{"formula": "hydrogen-free a-SiOC containing 9 at.% carbon (Si42C10O64 cell)", "case": "reaction Si-O + H2S → Si-SH + H-O of one molecule with one Si-O bond, at one 1.63 Å bond picked as typical, with the attacked Si bonded to 4 O, and the leaving O to 2 Si at an angle of 134° to the bond", "xc": "r2SCAN+rVV10", "remark": "barely checked against measurements; the glass is a bond-switching model; probably about 0.2 eV too low, to judge by coupled cluster on molecules", "reaction barrier measured from the free molecule and the empty glass [eV]": 2.44, "energy barrier relative to the most stable pre-reaction complex at the bond [eV]": 2.93}
{"formula": "SiO2 in a low-density amorphous state", "case": "reaction Si-O + H2 → Si-H + H-O of one molecule with one Si-O bond, at one 1.61 Å bond picked as typical, with the attacked Si bonded to 4 O, and the leaving O to 2 Si at an angle of 146° to the bond", "xc": "r2SCAN+rVV10", "remark": "barely checked against measurements; the glass is a bond-switching model; probably about 0.2 eV too low, to judge by coupled cluster on molecules; the attacked bond doesn't fully break", "reaction barrier measured from the free molecule and the empty glass [eV]": 2.52, "energy barrier relative to the most stable pre-reaction complex at the bond [eV]": 2.62}
{"formula": "amorphous SiOₓ with x = 1.75 (modelled as Si40O70)", "case": "reaction Si-Si + HBr → Si-Br + H-Si of one molecule with one Si-Si bond, lowest found in a search over such bonds", "xc": "r2SCAN on r2SCAN+rVV10 geometries", "remark": "barely checked against measurements; the glass is a bond-switching model; probably about 0.2 eV too low, to judge by coupled cluster on molecules", "reaction barrier measured from the free molecule and the empty glass [eV]": 1.10}
{"formula": "GeS2 glass", "case": "reaction Ge-S + H2 → Ge-H + H-S of one molecule with one Ge-S bond, mean over 3 typical bonds", "xc": "rev-vdW-DF2 on r2SCAN+rVV10 geometries", "remark": "barely checked against measurements; a learned potential made the glass; probably about 0.2 eV too low, to judge by coupled cluster on molecules", "reaction barrier measured from the free molecule and the empty glass [eV]": 1.93, "energy barrier relative to the most stable pre-reaction complex at the bond [eV]": 1.89}
{"formula": "BPSG with an atomic ratio B:P:Si = 3:2:14 (modeled as Si28B6P4O75)", "case": "reaction Si-O + HBr → Si-Br + H-O of one molecule with one Si-O bond, at one 1.62 Å bond picked for a low transition state, with the attacked Si bonded to 4 O, and the leaving O to 2 Si at an angle of 137° to the bond", "xc": "r2SCAN+rVV10", "remark": "barely checked against measurements; the glass is a bond-switching model; probably about 0.2 eV too low, to judge by coupled cluster on molecules", "reaction barrier measured from the free molecule and the empty glass [eV]": 0.88, "energy barrier relative to the most stable pre-reaction complex at the bond [eV]": 1.28}
{"formula": "ZnSnO3 glass", "case": "reaction Zn-O + H2 → Zn-H + H-O of one molecule with one Zn-O bond, at one 2 Å bond picked for a low transition state, with the attacked Zn bonded to 4 O, and the leaving O to 1 Zn and 2 Sn at angles of 102° and 117° to the bond", "xc": "r2SCAN+rVV10", "remark": "barely checked against measurements; a learned potential made the glass; other bonds change too; probably about 0.2 eV too low, to judge by coupled cluster on molecules; the search is unsure in glasses with a metal; reducing the cations instead may be far more favourable", "reaction barrier measured from the free molecule and the empty glass [eV]": 0.81, "energy barrier relative to the most stable pre-reaction complex at the bond [eV]": 0.26}
{"formula": "hydrogenated a-SiC containing 42 atom % H (Si40C44H60 supercell)", "case": "reaction Si-Si + H2S → Si-SH + H-Si of one molecule with one Si-Si bond, lowest found in a search over such bonds", "xc": "PBE0-D3(BJ) on r2SCAN+rVV10 geometries", "remark": "barely checked against measurements; the glass is a bond-switching model; probably about 0.2 eV too low, to judge by coupled cluster on molecules", "reaction barrier measured from the free molecule and the empty glass [eV]": 0.91}
{"formula": "GeSe glass", "case": "reaction Ge-Ge + H2O → Ge-OH + H-Ge of one molecule with one Ge-Ge bond, at one 2.47 Å bond picked as typical, with the attacked Ge bonded to 2 Se and 2 Ge, and the leaving Ge to 2 Se and 2 Ge at angles of 91°, 102° and 151° to the bond", "xc": "r2SCAN on r2SCAN+rVV10 geometries", "remark": "barely checked against measurements; a learned potential made the glass; probably about 0.2 eV too low, to judge by coupled cluster on molecules", "reaction barrier measured from the free molecule and the empty glass [eV]": 2.08, "energy barrier relative to the most stable pre-reaction complex at the bond [eV]": 2.42}
{"formula": "La2Si2O7 glass", "case": "reaction Si-O + CH3OH → Si-OCH3 + H-O of one molecule with one Si-O bond, at one 1.63 Å bond picked for a low transition state and for a low product, with the attacked Si bonded to 4 O, and the leaving O to 1 Si and 2 La at angles of 100° and 130° to the bond", "xc": "r2SCAN+rVV10", "remark": "barely checked against measurements; a learned potential made the glass; other bonds change too; probably about 0.2 eV too low, to judge by coupled cluster on molecules; the search is unsure in glasses with a metal; the highest of 2 saddles; includes a lasting rearrangement of the glass", "reaction barrier measured from the free molecule and the empty glass [eV]": -0.04}